First-principles data

TiNiCl6 (P-31m) by PBEsol+DMFT -> maximum dynamically screened moment of a d shell in the paramagnetic state 1.812 μB, largest unscreened (instantaneous) d-shell local moment 1.873 μB